Simulation summary

crystal, system, functional, remark, result
Al(N(CH3)2)F* dissociation to AlF* + N(CH3)2* on γ-TiAl(110) (Al-terminated), -, optB88-vdW//rev-vdW-DF2, the same calculation in rev-vdW-DF2 missed its lab check, activation barrier from the adsorbed reactant 0.89 eV
amorphous AlOF, "ligand transfer F* + HCl → Cl* + HF, which hands Cl to a top Al atom (originally bonded to 4 F and 2 O), 1.39 nm² cell", rev-vdW-DF2//r²SCAN+rVV10, r2SCAN+rVV10 missed its lab check on barriers; a higher saddle may lie on the way; one site of one small amorphous model; the barrier may be largely the molecule's release from another site; the saddle may be that of another motion; the starting site has a lower form, "activation barrier (from the adsorbed state) 0.89 eV; transition-state energy (relative to the separated reactants) 0.39 eV; reverse barrier (from an intermediate) 0.53 eV; overall barrier (largest rise from any state to a later one, desorption included) 0.89 eV"
a-InGaZnO4, "O atom (bonded to 1 In, 1 Ga and 1 Zn; 3.54 Å from the defect) at an O vacancy (charge 0; the missing O was bonded to 2 In and 1 Ga; nearest metals In at 1.9 Å, In at 1.9 Å, Ga at 3.0 Å, In at 3.1 Å and Ga at 3.5 Å)", HSE06 on r²SCAN geometries, such values missed their lab check; a learned potential made the glass, quadrupole coupling C_Q of ¹⁷O 5.35 MHz
"adsorption system of MoO2Cl2 on hydroxylated HfO2(001) (monoclinic phase), 7.6 bridging OH nm^-2", "molecular adsorption, coverage 0.95 nm⁻²", r²SCAN+rVV10, -, deformation energy of the surface 1.33 eV; deformation energy of the adsorbate 1.98 eV; interaction energy of the deformed adsorbate and surface -5.41 eV; nonlocal dispersion term of the adsorption energy -0.51 eV; zero-point energy change on adsorption 0.03 eV; highest harmonic wavenumber of the adsorbate 1006 cm-1